DFT results

| Crystal | Symmetry | System | Theory | Remark | Result |
|---|---|---|---|---|---|
| Ta3CN2 | Amm2, orthorhombic | +0.5% biaxial strain in the (010) plane | PBEsol | - | unit-cell edge length a 2.926 Å; unit cell dimension b 9.123 Å; length of lattice vector c 5.197 Å; volumetric mass density 13.95 g cm⁻³; average nearest-neighbor distance ⟨dNN⟩ 2.090 Å; smallest first-neighbour distance of nitrogen 2.036 Å |
| GdNi2Al3 | P6/mmm | - | PBE+U | - | unit-cell edge length a 9.063 Å; length of lattice vector c 4.075 Å |
| FeCoPtNi | Pmmm, orthorhombic | - | EAM (force field) | without LO-TO splitting | highest optical phonon frequency at Γ 278 cm^-1 |
| InGaSe2 | - | 2D sheet | r2SCAN+SOC | doubtful | conduction band minimum below the vacuum level 4.10 eV |
| Eu5Au2Sb | I4/mcm, tetragonal | - | PBE+U | - | volume per atom 32.7 Å³/atom |
| Mg4Zn3O7 | Cm | +1.5% uniaxial strain along [001] | LDA | - | electron effective mass m* 0.28 mₑ |
| CuCd | Pm-3m, cubic | on the lattice of CuZn | PBEsol+SOC | - | average DOS within approximately ±0.2 eV of the Fermi level 0.216 states/eV per atom; average electron speed at the Fermi level 14.75 10⁵ m/s |
| CdMgSe2 | P3m1, trigonal | - | PBEsol | - | computed direct gap Eg,dir 1.299 eV |
| Si7C | P3m1 | -0.8% uniaxial strain along [11-20] | Tersoff (force field) | - | volume per atom 17.4 Å³/atom |
| WMo2Al | Ama2, orthorhombic | +2.4% uniaxial strain along [001] | r²SCAN | - | average DOS within approximately ±0.2 eV of the Fermi level 0.432 states/eV per atom; strain energy 8.021 meV per atom; uniaxial tensile stress (negative in compression) 7.107 GPa |
| Zn3SeTe2 | P3m1, trigonal | - | PBEsol | - | formation energy -0.46 eV/atom |
| KCuMoN2 | P-4m2 | -1.5% uniaxial strain along [100] | PBE | - | volume per atom 16.7 Å³/atom |
| 4H-germanium | - | -2.4% biaxial strain in the (0001) plane | PBE | - | lowest optical phonon frequency at Γ (imaginary shown as negative) 47.82 cm^-1 |
| molybdenum disulfide | - | 2D sheet, +2.4% biaxial strain in its plane | GLLB-SC | - | orientationally averaged effective hole mass (harmonic average) 1.600 mₑ |
| In5N2As3 | R3m, rhombohedral | - | r²SCAN | - | volume per atom 22.9 Å³/atom |
| K2Cr4O9 | P42/m, tetragonal | - | PBE+U | - | volume per atom 16.1 Å³/atom |